reaction 1/2 [RhCl(CO)2]2(g) → Rh(s) + 1/2 Cl2(g) + 2 CO(g) by optB88-vdW//rev-vdW-DF2 (remark: this method missed its lab check, putting depositions too far uphill) -> electronic reaction energy 2.46 eV, reaction free energy with each gas at 1 bar (200 °C) 1.02 eV, reaction free energy with each gas at 1 bar (300 °C) 0.75 eV, reaction free energy with each gas at 1 bar (400 °C) 0.48 eV
cubic Au (space group Fm3̄m), freestanding 3.1 nm (111) film, 13 monolayers by PBEsol on rescaled r2SCAN geometries -> density of states at the Fermi level 0.294 states/(eV atom)